At the DFT-HSE06 level, the (110) surface plane of AgInTeSe (Cc) (outermost layer Se, subsurface In, Se and In, from the bulk band edges) shows an electron affinity (EA) of 4.93 eV.